DFT results

full-Heusler MnNi2Sb by PET-OMat-S (machine-learned potential) → E_form -0.1 eV atom⁻¹
tetragonal Tl2InGaSe4 (I-42m) by PET-OMAD-S (machine-learned potential) → cell volume per atom 26 Å³/atom
tetragonal MoGeSi (1 1 0) surface (I4mm), thickness t = 6.9 Å by GGA-PBE → vacuum work function 4.2 eV
monoclinic NbMo2WS3Se5 (Pm) by PBE+D3(BJ) → energy of mixing ΔE_mix (reference states: NbW3S3Se5 and NbMo3S3Se5, both in space group Pm) -3.913 meV per atom
tetragonal PtCu2 (0 0 1) surface (I4/mmm), thickness t = 9.8 Å by GGA-PBEsol → average nearest-neighbour interatomic distance 2.536 Å, film thickness t from the outermost nuclear positions 8.336 Å, shortest nearest-neighbor distance 2.470 Å
monoclinic Sb4S3Te3 (Cm) by r²SCAN → calculated direct gap Eg,dir 0.364 eV
monoclinic InGaAl2O6 (Cm) by GGA-PBE (remark: doubtful) → reciprocal of the direction-averaged inverse hole effective mass 3.528 m₀
Al3PAsSb (Cm), neutral Sb vacancy, 36-atom cell by GGA-PBEsol (remark: doubtful: the moment doesn't fit the electron count, so bands are partly filled on this k-mesh) → net magnetic moment of the simulation cell (spin only) 0.885 Bohr magnetons, maximum site-projected spin moment 0.083 Bohr magnetons